Simulation summary

| compound | case | functional | remark | result |
|---|---|---|---|---|
| Si nitride Si-N bond cleavage by HF$_{2}$⁻ (SiF$_{3}$-NHSiH$_{3}$ cluster, aqueous phase) | extra explicit waters: 4, etchant: 1 M, mechanism: associative | ωB97M-V/SMD//B3LYP-D4 | this method missed its lab check; in ωB97M-V/SMD it lies below a neighboring minimum, so is no barrier from that side | activation free energy ΔG‡ from the isolated reactants to TS1 at 25 °C (H transfer with formation of the Si-F bond) 23.1 kJ/mol; TS2 free energy referenced to the free reactants (H-transfer step, T = 25 °C) -6.7 kJ/mol; Gibbs energy ΔG of transition state 3 (silicon–oxygen bond formation) at 25 °C with respect to the reactants at infinite separation -11.4 kJ/mol |
| additional zirconium atom in the amorphous TiN matrix | initially placed in the largest voids and relaxed, averaged over sites | PBEsol on r2SCAN geometries | the same calculation in r2SCAN missed its lab check; a learned potential made the glass; an estimate, as the glass settled further at some sites; single hops understate the barrier to diffusion | solution energy at the easiest hop's saddle against bulk Zr 0.21 eV |